According to DFT-LDA, Ba2Hf3O9Sr (space group No. 123) has a calculated band gap of 3.5 eV. According to DFT (PBEsol), zinc-blende gallium arsenide (space group No. 216) has a bulk modulus of 71 GPa. In experiments on GaAs (F-43m), the bulk modulus is 74.8 GPa (zincblende). At the rev-vdW-DF2 level, TaPt2Te6 (space group C2/m) (at 1.5 GPa) shows a volume of 26 Å³/atom. At the HSE06 hybrid DFT level, GaN2Sc (space group No. 115) shows a calculated band gap of 3.2 eV.